* Hg-doped InAs (F-43m, 6.25% of In sites substituted, 1.1×10²¹ cm⁻³), periodic doping, neutral charge state, lattice vectors held at pristine r2SCAN+rVV10 values, SOC off: TASK on r2SCAN geometries (remark: the same calculation in HSE06 missed its lab check) rise of the absorption edge 0.411 eV, optical effective mass of the holes 0.478 m_e, unscreened plasma energy 1.79 eV
* SiHCl3* dissociation to SiHCl2* + Cl* on the Ni/Si termination of NiSi(111), EtCp-precovered at 1.9 nm⁻², surface cell area 1.54 nm²: RPBE//rev-vdW-DF2 (remark: not checked against measurements) reaction energy (each species adsorbed separately) -1.39 eV
* ordered Hf0.5Zr0.5O2 (Pc, monoclinic), Sb substituting for Hf, total magnetic moment 1 μB for q = -2 and 0 μB for q = -3, metastable configuration at q = -2: HSE06 (remark: one charge is never the lowest (negative U); the same atoms are lower as another defect) transition level above valence band (-2/-3) 4.45 eV, transition level below conduction band (-2/-3) 1.17 eV
* titanium disilicide (TiSi2) (Fddd, orthorhombic), Pt randomly substituted for Ti, 36% of Ti sites, equivalent to 11.9 per 100 total lattice sites: PBEsol (remark: many defects may have changed form on relaxing; a cell changed shape, which a film might not allow) density 6.15 g/cm³, volume change from the perfect crystal with as many sites (uncertain by 0.5 points or more) 2.3 %
* zinc cluster containing 2 atoms, supported on copper(111), adsorbed without reacting with the surface: r2SCAN+rVV10 (remark: this method missed its lab check) energy of the heaped or upright form less the flat-lying form 0.91 eV
* atomic H on a single SnS2 sheet (1T polytype, isolated adatom): PBEsol (remark: not checked against measurements) adsorption energy from the free atom (negative if bound) -1.703 eV
* surface reaction CH3CH2OH_ads → CH2CH2OH_ads + H_ads on Ru(0001) with 5.9 × 10¹⁴ cm⁻² of preadsorbed Cl, surface cell area 1.02 nm²: r2SCAN+rVV10//rev-vdW-DF2 (remark: the same calculation in rev-vdW-DF2 missed its lab check on clean surfaces' barriers; the barrier may be too high, as the path starts above the reactants' lowest state; any barrier to entering the layer is left out) energy of the transition state relative to the gas-phase reactant -0.34 eV
* Sb/GaAs(110) (single adatom, bare surface), adsorbed without reacting with the surface: HSE06+D3(BJ)//r2SCAN+rVV10 (remark: the same calculation in r2SCAN+rVV10 missed its lab check) binding energy against the free atom (positive if bound) 2.08 eV
* reaction Si3H8* → SiH3SiHSiH3* + H* on Si-terminated tetragonal MoSi2(112) precovered with 3.6 (Cp) per nm², surface cell area 1.65 nm²: rev-vdW-DF2 (remark: this method missed its lab check on clean surfaces' barriers; the barrier may be too high, as the path starts above the reactants' lowest state; the layer rearranges into a higher form than its reference, and a lower one may exist; the search may have missed a lower arrangement of the layer; the clean surface's cell may differ in width) energy of the transition state less that on the clean surface, both relative to the gas 1.10 eV
* amorphous InGaZnO4 surface model (OH coverage = 6.9 nm⁻²), band of the O-H stretch of weakly hydrogen-bonded OH bonded to Ga (one mode per cell) at the reacting site before the step O-H* + WF6 → O-WF5* + HF, cell area 1.2 nm²: r2SCAN+rVV10 (remark: not checked against measurements; one small patch, and a learned potential made the glass) infrared intensity (per cell, field normal to the surface) 0.9 km/mol
* gaseous Si(CF3)2, name: bis(trifluoromethyl)silicon: binary-encounter-Bethe (BEB) theory on G0W0 levels//ωB97X-D3(BJ) (remark: not checked against measurements) electron energy at the peak of the ionization cross section 106 eV
* In2O3 (amorphous), O atom (bonded to 4 In; 3.98 Å from the defect) at an O vacancy holding one H (charge +1; as H on metal; the missing O was bonded to 4 In; nearest metals In at 2.3 Å, In at 2.4 Å, In at 2.5 Å, In at 2.5 Å and In at 3.0 Å): LAK on r2SCAN geometries (remark: such values missed their lab check; a learned potential made the glass) quadrupole coupling C_Q of ¹⁷O 1.91 MHz
* 2×1-reconstructed Si0.5Ge0.5(100) with one H on each dimer atom, modified by H-to-Cl replacement at 6.5 per nm², recoil ejection of GeCl from the surface, GeCl with 3 Ge-Si bonds to the surface given 7.902 eV of translational energy straight out along the normal, its Ge starting 2.09 Å under the highest atom, single run in a 1.22 nm² cell at 0 K: r2SCAN molecular dynamics magnetic moment within the GeCl's atomic spheres (at 14.89 fs) 0.00 μB, magnetic moment within the GeCl's atomic spheres (at 30.22 fs) 0.00 μB, magnetic moment within the GeCl's atomic spheres (at 47.61 fs) 0.00 μB, magnetic moment within the GeCl's atomic spheres (at 72.01 fs) 0.00 μB, magnetic moment within the GeCl's atomic spheres (at 95.86 fs) 0.03 μB, magnetic moment within the GeCl's atomic spheres (at 127.66 fs) 0.00 μB
* a-InGaZnO (In:Ga:Zn = 4:1:1), In atom (bonded to 4 O and 1 H; to 5 O without the defect; 1.99 Å from the defect) at an O vacancy with one H 2.5 Å away (charge -1; as H on metal; the missing O was bonded to 4 In; the metals nearest to the vacant site are In at 1.9 Å, In at 2.0 Å, In at 2.0 Å, In at 2.4 Å and In at 3.7 Å): LAK on r2SCAN geometries (remark: such values missed their lab check, which had only other elements; a learned potential made the glass; the structure isn't a minimum in HSE06; it may ionize in a larger cell; metals trap two of the electrons, and in HSE06 such forms are almost never as stable as charge +1; includes a lasting rearrangement of the glass) quadrupole coupling C_Q of ¹¹⁵In 276 MHz
* the reaction Si3H8* → SiH3SiHSiH3* + H* on Ru/Si-terminated CsCl-type RuSi(110) precovered with 7.2 Cl per nm², 0.97 nm² cell: RPBE//rev-vdW-DF2 (remark: not checked against measurements; the surface itself rearranges; the layer rearranges into a higher form than its reference, and a lower one may exist; it may split as it lands; an adsorbate has partly split; an adsorbed state may be short-lived) reaction energy (each species adsorbed separately) 0.30 eV
* pristine TiC(100), ordered monolayer of the carboxylic acid C5H10O2 (R-COOH → RCOO* + ½ H2, R = butyl), grafting density 4.29 molecules/nm², 2 per simulation cell: optB88-vdW on rev-vdW-DF2 geometries (remark: this kind of calculation missed its lab check; such changes were mostly too negative; noisy by about 0.05 eV) change in work function on coating -0.35 eV
* elementary step SiCl3* → SiCl2* + Cl* on δ-phase Ni2Si(100) in the b < a < c axis setting (Ni termination) with Si pre-adsorbed at 13.4 per nm², surface cell area 1.05 nm²: r2SCAN+rVV10//rev-vdW-DF2 (remark: not checked against measurements; the surface itself rearranges; the layer rearranges into a higher form than its reference, and a lower one may exist) reaction energy (each species adsorbed separately) -1.03 eV
* 4H-silicon carbide, Be substituting for Si neighboring Cl substituting for C, at the hexagonal C site and the quasi-cubic Si site, total magnetic moment 0 μB (charge +1) and 1 μB (charge 0), metastable state of charge +1: HISS (remark: from an extrapolated curve; such barriers missed their lab check, and real ones can be far lower) classical capture barrier from the configuration-coordinate curves (hole capture at charge 0) 2.24 eV
* α-cristobalite SiO2(101) with a single-silanol density of 4.9 nm⁻², reaction O-AlMeCl* + H2 → O-AlHCl* + CH4 (co-reactant's ligand exchange; following O-H* + AlMe2Cl → O-AlMeCl* + CH4; the grafted Al is bonded to one O and one OH of the surface), 1.63 nm² supercell: transition-state theory on HSE06-D3(BJ)//r2SCAN+rVV10 (remark: r2SCAN+rVV10 missed its lab check on barriers) log10 of the rate of crossing the barrier in s⁻¹ (from the gas at 1 Torr, per free site, 100 °C) -21.8, log10 of the rate of crossing the barrier in s⁻¹ (from the gas at 1 Torr, per free site, 200 °C) -16.5, log10 of the rate of crossing the barrier in s⁻¹ (from the gas at 1 Torr, per free site, 300 °C) -13.0, log10 of the rate of crossing the barrier in s⁻¹ (from the gas at 1 Torr, per free site, 400 °C) -10.6
* Aurivillius-phase SBT (Cmc21, orthorhombic), Mg substituting for Bi, Δμi = 0 for all elements, relative to the elemental phases: rev-vdW-DF2 with HSE06 band edges (remark: not checked against measurements) formation energy with Fermi level in mid gap -1.63 eV, most stable charge with Fermi level in mid gap -1 e
* boron nitride (BN), B primary knock-on atom (PKA), hexagonal BN structure, atom with 3 N neighbours, 192 atoms at 0 K, lattice from r2SCAN+rVV10, recoil direction [-1 0.31 0.69 0.57] (47° from a bond), passing 0.8 Å from the N atom 4.0 Å along the path, one run with a 42.8 eV recoil: r2SCAN molecular dynamics distance of the struck atom from its site (at 2.04 fs) 0.55 Å, distance of the struck atom from its site (at 3.29 fs) 0.86 Å, distance of the struck atom from its site (at 4.62 fs) 1.18 Å, distance of the struck atom from its site (at 6.97 fs) 1.72 Å, distance of the struck atom from its site (at 10.51 fs) 2.46 Å, distance of the struck atom from its site (at 15.06 fs) 3.22 Å
* indium zinc oxide (amorphous, 1 In per 1 Zn), O atom (bonded to 1 In and 3 Zn; 3.33 Å from the defect) at an O vacancy (charge 0; the missing O was bonded to 1 In and 2 Zn; nearest metals Zn at 1.4 Å, Zn at 1.7 Å, In at 1.9 Å, Zn at 3.4 Å and Zn at 3.5 Å): r2SCAN (remark: such values missed their lab check; a learned potential made the glass; the sign means little, as η is near 1) quadrupole coupling C_Q of ¹⁷O 2.69 MHz, field-gradient asymmetry η 0.96
* bare MgO(100), reaction H2S → SH* + H* (dissociative adsorption), 1.41 nm² cell: ωB97M-V//r2SCAN+rVV10 (remark: not checked against measurements) adsorption energy before reaction (negative if bound) -0.28 eV, reaction energy (from the separated reactants to the product) -0.55 eV
* BN in the cubic F-43m structure with 1.56% of the N atoms replaced by O (1.3×10²¹ cm⁻³), periodically repeated neutral dopants, lattice constants fixed at the undoped r2SCAN values, no SOC: LAK on r2SCAN geometries (remark: the same calculation in HSE06 missed its lab check) optical effective mass (undoped host with as many electrons in rigid bands) 0.426 m_e, unscreened plasma energy (undoped host with as many electrons in rigid bands) 2.07 eV